Computed values

compound & case & theory & remark & result \\
\hline
nickel–strontium neutral-atom pair in isolation & energetically most favorable electronic state identified & scalar-relativistic r2SCAN & - & ΔE from the lowest to the next-lowest electronic configuration found at R = 1.5 Å 0.97 eV; ΔE from the lowest to the next-lowest electronic configuration found at R = 1.6 Å 0.98 eV \\
gas-phase S⁺ formation via e⁻ + HfS → Hf + S⁺ + 2e⁻ & - & r2SCAN-D4//ωB97X-D3(BJ) & not checked against measurements; includes a large, rough spin-orbit shift; an atom's spin-orbit lowering may be too small & thermodynamic threshold (T = 0 K) 16.22 eV \\
gaseous HfCl(NH2)2 & name: diamidochlorohafnium & ωB97M-V without VV10//ωB97X-D3(BJ) & - & electric dipole moment 2.91 D \\
hydroxylated m-ZrO2(-111) with 4.5 bridging OH/nm² & reaction C6H11* + H2 → C6H12 + H* at a full inhibitor layer of 3-hexyne (bound by hexyne + H* → C6H11*; 3.0 per nm²), 1.33 nm² slab cell, gas phase at 10 Pa & transition-state theory on ωB97M-V//r2SCAN+rVV10 & r2SCAN+rVV10 missed its lab check on layers' densities and losses; the adsorbed and transition states count from slightly different forms of the surface; the reference surface relaxed to a lower form; with estimated vibrations & lg(r_net / s⁻¹) per site, competing pathways excluded, T = 150 °C -32.8; lg(r_net / s⁻¹) per site, competing pathways excluded, T = 250 °C -26.1; lg(r_net / s⁻¹) per site, competing pathways excluded, T = 350 °C -21.6; lg(r_net / s⁻¹) per site, competing pathways excluded, T = 450 °C -18.4 \\
amorphous Al2O3 with 7.2 OH per nm² & reaction [C6H6N]* + GaMe3 → Me* + [C6H6N]GaMe2 (GaMe3 = trimethylgallium) at a full inhibitor layer of aniline (bound by aniline + OH* → C6H6N* + H2O; 4.5 per nm²), 1.11 nm² cell & r2SCAN+rVV10 & not checked against measurements; one patch of a glass that a learned potential made; the slab has a lower form & overall reaction energy, separated reactants to separated products 2.15 eV \\
the gas-phase dissociation Mo(CO)(N2)⁻ → Mo(CO)⁻ + N2 & - & ωB97M-V//ωB97X-D3(BJ) & not checked against measurements; a ground state's spin is unsure; spin-contaminated & energy of dissociation at 0 K 0.57 eV \\
V_O defect in amorphous In-Ga-Zn oxide, In/Ga/Zn = 1/3/2 & E_F at CBM, ½O2 as reference state, 168-atom structure no. 2 & HISS & a learned potential made the glass; not checked against measurements & combined formation (lowest) and long-range migration energy, E_f + E_b, in the +2 charge state 5.74 eV \\
low-density amorphous InGaZnO4 (5.53 g/cm³) & O atom (bonded to 1 In and 2 Ga; 3.63 Å from the defect) at an O vacancy holding two H (charge 0; as two H on metals; the missing O was bonded to 2 In and 2 Zn; nearest metals In at 2.0 Å, Zn at 2.2 Å, In at 2.3 Å, Zn at 2.5 Å and Zn at 3.5 Å) & LAK on r2SCAN geometries & such values missed their lab check; a learned potential made the glass & electric quadrupole coupling constant C_Q of the O-17 nucleus 3.53 MHz \\